Simulation summary

When AgRb₂H₃ [Fmmm] is calculated with r²SCAN+rVV10, the average partial charge on rubidium by Bader partitioning is 0.80 e, the average partial charge on silver by Bader partitioning is -0.03 e and the average partial charge on hydrogen by Bader partitioning is -0.52 e.

When SrRh2Ga2 [I4/mmm] is calculated with r2SCAN, the average partial charge on strontium by Bader partitioning is 1.42 e, the average partial charge on rhodium by Bader partitioning is -0.80 e and the average partial charge on gallium by Bader partitioning is 0.09 e.

We ran r2SCAN on NiSiSb [P21/c] and found that its average partial charge on nickel by Bader partitioning is -0.48 e, its average partial charge on silicon by Bader partitioning is 0.36 e and its average partial charge on antimony by Bader partitioning is 0.12 e.

When Mn2Fe3Zn [P4/mmm] is calculated with r2SCAN, the average partial charge on manganese by Bader partitioning is 0.23 e, the average partial charge on iron by Bader partitioning is -0.11 e and the average partial charge on zinc by Bader partitioning is -0.13 e.

We ran r2SCAN on ordered Ba₀.₅Ca₂.₅Ag [Immm] and found that its average partial charge on barium by Bader partitioning is 1.11 e and its average partial charge on silver by Bader partitioning is -2.55 e.

When Al₈ZrSc₃ [P3m1] is calculated with r2SCAN, the average partial charge on scandium by Bader partitioning is 1.37 e, the average partial charge on zirconium by Bader partitioning is 0.96 e and the average partial charge on aluminum by Bader partitioning is -0.63 e.

We ran r2SCAN on Nb2RuB2 [P4/mnc] and found that its average partial charge on niobium by Bader partitioning is 1.38 e, its average partial charge on ruthenium by Bader partitioning is -0.65 e and its average partial charge on boron by Bader partitioning is -1.05 e.

When Ir₂La₄Te [R3̄m] is calculated with r²SCAN+rVV10, the average partial charge on lanthanum by Bader partitioning is 1.28 e, the average partial charge on iridium by Bader partitioning is -1.94 e and the average partial charge on tellurium by Bader partitioning is -1.24 e.